## (0001) tysonite-type BiF<sub>3</sub> surface, 3.6 Å film
HISS results
calculated E<sub>g</sub>^dir: 5.743 eV

## ordered Ta<sub>0.75</sub>Nb<sub>1.25</sub>N<sub>3</sub> (No. 6)
GAM results
remark: doubtful: the cells may differ in a second way, such as a distortion that only some of them made, so their differences needn't come from the stated change
mean density of states in a window of roughly ±0.4 eV centred on E<sub>F</sub>: 0.255 states/eV per atom

## NbPd, (101) film, about 9 Å thick ({111} on the underlying cubic axes), with Mn for the outermost Nb
GGA-PBEsol results
work function: 4.32 eV

## Hf<sub>3</sub>Ge<sub>2</sub> (No. 127), substitutional Sb impurity at the Hf site (4-fold site), 1 in 18
GGA-PBEsol results
substitution energy E<sub>sub</sub>: 2.23 eV

## CdHgTe2 (P21/c)
GW (G₀W₀@r2SCAN) results
calculated maximum bandgap in the neighbourhood of the Fermi energy: 1.360 eV
calculated E<sub>LUMO</sub> − E<sub>HOMO</sub>: 1.360 eV

## CuIrS<sub>2</sub> (No. 11)
r²SCAN results
K<sub>0</sub>: 112 GPa

## Cu<sub>2</sub>CdAlTe<sub>4</sub> (No. 42)
DFT-LDA results
mean density of states in a window of roughly ±0.4 eV centred on E<sub>F</sub>: 0.505 states/eV per atom

## Rh<sub>4</sub>ZnGe<sub>2</sub> (No. 123), neutral missing Rh atom, 28-atom cell
HSE results
mean density of states in a window of roughly ±0.4 eV centred on E<sub>F</sub>: 0.266 states/eV per atom

## V2CrRh5 (Amm2)
WC results
remark: not the ground state
mean density of states in a window of roughly ±0.4 eV centred on E<sub>F</sub>: 0.954 states/eV per atom
spin polarisation near the Fermi level: -4.33 %
maximum spin magnetic moment on a single atom: 1.853 μ_B

## MgGeO<sub>3</sub> ilmenite, substitutional Ru impurity at the Ge site, 1 in 8
DFT-LDA results
net spin magnetic moment per cell: 2 μ_B
maximum spin magnetic moment on a single atom: 1.407 μ_B

## YSc<sub>2</sub>N<sub>3</sub> (No. 164), substitutional Zr impurity at the Sc site, 1 in 8
vdW-DF results
mean density of states in a window of roughly ±0.4 eV centred on E<sub>F</sub>: 0.095 states/eV per atom

## ScPd4Ga2Al (R-3m), (10-10) surface, 3.8 Å film
r²SCAN results
average nearest-neighbor distance ⟨d<sub>NN</sub>⟩: 2.520 Å
film thickness (nucleus to nucleus): 2.853 Å
minimum atomic pair distance r<sub>min</sub>: 2.382 Å

## Fe<sub>3</sub>Co<sub>2</sub> (No. 139)
GGA-PBEsol results
mean density of states in a window of roughly ±0.2 eV centred on E<sub>F</sub>: 0.709 states/eV per atom
spin polarisation near the Fermi level: -59.68 %
maximum spin magnetic moment on a single atom: 2.715 μ_B

## HfGeSi<sub>2</sub>O<sub>8</sub> (No. 71), neutral missing Si atom, 48-atom cell
DD-RSH-CAM results
calculated E<sub>LUMO</sub> − E<sub>HOMO</sub>: 1.897 eV
maximum spin magnetic moment on a single atom: 0.755 μ_B

## (11-20) Rh<sub>2</sub>Co<sub>3</sub>Ni surface (No. 156), 3.9 Å film
vdW-DF-cx results
mean density of states in a window of roughly ±0.2 eV centred on E<sub>F</sub>: 1.711 states/eV per atom
spin polarisation near the Fermi level: -31.51 %
maximum spin magnetic moment on a single atom: 1.938 μ_B

## NiTa2F12 (P-1)
PBEsol+DMFT results
largest paramagnetic-state d-shell local moment at long times: 1.927 μ_B
maximum short-time (τ = 0) d-shell moment: 1.946 μ_B

## Pb<sub>7</sub>S<sub>3</sub>Se<sub>2</sub>Te<sub>2</sub> (No. 1), substitutional I impurity at the Se site (site 2 of 2), 1 in 4
GGA-PBEsol results
lattice parameter a: 4.398 Å
b lattice parameter: 9.720 Å
lattice parameter c: 10.62 Å
⟨d<sub>NN</sub>⟩ (dopant site, 6-fold coordination): 3.274 Å
volume change per atom: 2.070 %

## Pt5SiBi (P4/mmm), neutral Pt-on-Bi antisite, 28-atom cell, from the pure elements
optB86b-vdW results
remark: doubtful: it includes the strain energy of another functional's geometry
formation energy E<sub>f</sub>: 0.12 eV

## As<sub>2</sub>SSe<sub>2</sub> (No. 166), 2D slab, 3 layers
HSE06+D3 results
average nearest-neighbor distance ⟨d<sub>NN</sub>⟩: 2.601 Å
thickness d from the bottommost to the topmost atom: 24.69 Å
mean interlayer distance: 9.257 Å

## Ba<sub>6</sub>Mg<sub>6</sub>AsP<sub>5</sub>H<sub>6</sub> (No. 157)
mBEEF results
hole effective mass (harmonic mean over directions): 0.713 m_0
ΔH<sub>mix</sub> relative to BaMgAsH (P3m1) and BaMgPH (P3m1): 0.359 meV/atom

## TiSn<sub>2</sub>PtSe<sub>8</sub> (No. 156), neutral missing Se atom (site 7 of 8), 36-atom cell, from the pure elements
HSE results
remark: doubtful: it includes the strain energy of another functional's geometry
formation energy E<sub>f</sub>: 1.22 eV

## Ge<sub>6</sub>SSe<sub>3</sub>Te<sub>2</sub> (No. 156), substitutional Bi impurity at the Te site (site 2 of 2), 1 in 6
vdW-DF3-opt2 results
remark: doubtful: it includes the strain energy of another functional's geometry
substitution energy E<sub>sub</sub>: 1.12 eV

## Mg<sub>2</sub>FeRh<sub>4</sub>Ge (No. 123)
r²SCAN results
mean density of states in a window of roughly ±0.4 eV centred on E<sub>F</sub>: 0.238 states/eV per atom
spin polarisation near the Fermi level: -0.92 %
maximum spin magnetic moment on a single atom: 3.538 μ_B

## (010) ordered Mg<sub>0.4</sub>Cd<sub>0.6</sub>S<sub>0.8</sub>Se<sub>0.2</sub> surface (No. 44), 8.2 Å film
HSE results
calculated E<sub>g</sub>^dir: 2.743 eV